Within rev-vdW-DF2, TiI4* → TiI3* + I* on Al3Ti(110), Al-terminated, 7.1 CH3 nm⁻² precoverage (1.4 nm² of surface per periodic cell) (remark: the layer has a lower arrangement that the search missed; the layer rearranges into a lower form than its reference; the search may have missed a lower arrangement of the layer; the layer is metastable) is found to have a breaking Ti-I bond distance at the TS of 3.78 Å, a magnitude of the TS imaginary frequency with the slab atoms held fixed of 26 1/cm and a change in forward activation energy on including zero-point energy of -0.01 eV.